Compound  Symmetry  Functional  Result
ZrNbTi2Si4  Pm  DFT-r2SCAN  bulk resistivity at room temperature 34.9 micro-ohm cm
MgZn2S3  P31m  OFR2  computed bandgap 2.58 eV